- (11-20)-oriented CuBaSb surface (P63/mmc), 6.8-Å-thick slab: PBEsol surface energy 0.77 J/m^2
- (100)-oriented BiPt2Y2 surface (P4/mbm), 11.8-Å-thick slab: HSE06 (remark: doubtful: it includes the strain energy of another functional's geometry) surface energy 1.22 J/m^2